Computed values

| Compound | Space group | Method | Remark | Maximum zone-center phonon frequency (no LO-TO splitting) [1/cm] |
|---|---|---|---|---|
| 1T-RhTe2 | - | DFT-PBE | without LO-TO splitting | 180 |
| cubic perovskite YAlO3 | Pm-3m | DFT-PBEsol | without LO-TO splitting | 797 |